Simulation summary

cubic Si (silicon) (Fd-3m), Ge dopant replacing Si at the Frank partial bounding an intrinsic stacking fault, Burgers vector 1/3⟨111⟩, line along ⟨110⟩, fault plane (111), core structure: 5/7 ring, with every atom fourfold, one defect per 15.4 Å of line
functional: r²SCAN
distance between germanium and its closest atom in the bulk, charge 0: 2.39 Å
Lowdin charge of Ge, bulk defect in charge state 0: -0.08 e
relaxation volume in the bulk, charge state 0: 2.2 Å³